First-principles data

## IrPtSi (space group F-43m)
rSCAN results
density of states within about 0.4 eV of the Fermi energy: 0.277 states/eV per atom

## MgY8S4 (space group C2/m), neutral C interstitial, 26-atom cell
PBEsol results
remark: doubtful: it relaxed to a cell whose proportions differ from the given one's by over 8%
density of states within about 0.4 eV of the Fermi energy: 0.698 states/eV per atom

## L12 GaFe3, vanadium dopant on an iron site, 1 of 24 replaced
r2SCAN results
remark: doubtful
density of states within about 0.4 eV of the Fermi energy: 0.441 states/eV per atom
DOS spin polarization near E_F: -22.04 %
cell spin magnetic moment: 52.79 Bohr magnetons
largest local spin magnetic moment μ_spin: 2.604 Bohr magnetons

## Al3Ru4B2 (space group P4/mmm)
PBEsol results
density of states within about 0.4 eV of the Fermi energy: 0.292 states/eV per atom